First-principles data

## Mn11Si5 [Pm-3m], neutral Mn on the Si site (site 3 of 3), 32-atom supercell
DFT (PBEsol) results
remark: doubtful
N(E) within ~0.4 eV of EF: 1.045 states/eV per atom
spin polarization near EF: 52.71 %
total magnetization of the cell: 5.837 μ_B
maximum local spin moment: 2.224 μ_B

## Sr2Au2PAs [P-6m2], (11-20) surface, 8.8 Å film
DFT (PBEsol) results
electron affinity (EA): 3.29 eV

## TaMo [C2/m], (100) surface, 11.9 Å film
r²SCAN+SOC results
calculated bandgap energy: 0.00 eV

## ZrPt3Se5Te3 [P3m1], Se-site I (site 5 of 5), 1 in every 15 substituted
r²SCAN+rVV10 results
substitutional energy: 0.34 eV

## V3Ru4Ni [I4/mmm], (100) slab, 6.3-Å-thick slab
BEEF-vdW results
E_vac − EF: 5.00 eV

## NbCr2Se5S [Cm]
r²SCAN+rVV10 results
calculated bandgap energy: 0.00 eV

## Al2In4PAs5 [P1]
PET-OMAD-S+D3(BJ) (machine-learned potential) results
enthalpy of formation: -0.21 eV per atom

## VTaCSi [P-3m1], B substituting for C (next to 6 V), 1 in 8
hybrid DFT (HSE06) results
substitutional energy: 0.02 eV

## La2Zn5Sn [P21/m], Ba substituting for La (15-fold site), 1 in 8
r²SCAN+rVV10 results
N(E) within ~0.4 eV of EF: 0.456 states/eV per atom

## TlSn2Br5 [Fmmm], Ge substituting for Sn, 1 in 8
DFT (PBEsol) results
calculated width of the largest electronic gap close to EF: 2.224 eV
calculated HOMO-LUMO gap: 2.224 eV

## PdSi3P4 [I-42m], neutral vacant P site, 32-atom supercell
B1WC results
remark: doubtful
total magnetization of the cell: 0.500 μ_B
maximum local spin moment: 0.106 μ_B

## Te [P212121], (010) surface, 8.5 Å film
DFT (r2SCAN) results
electron affinity (EA): 4.06 eV
experiment: Te (P3121): electron affinity = 4.6 eV

## PdAsN [P213]
DFT (r2SCAN) results
remark: doubtful
ΔH_mix relative to PdN2 (Pa-3) and PdAs2 (Pa-3): 138.1 meV/atom

## SrNbIr [P4/nmm], (100) slab, 11.3-Å-thick slab
DFT (PBEsol) results
E_vac − EF: 3.27 eV

## W2Pd12InGa [I4/mmm]
DFT (r2SCAN) results
mass density: 12.53 g cm⁻³
average nearest-neighbour interatomic distance: 2.733 angstrom
a-axis length: 5.539 angstrom
cell length c: 15.81 angstrom
average distance from In to its 12 nearest neighbors: 2.825 angstrom
average distance from Ga to its 12 nearest neighbors: 2.807 angstrom

## C15 TaV2, Ta-site In, 1 in every 8 substituted
DFT (r2SCAN) results
substitutional energy: 0.85 eV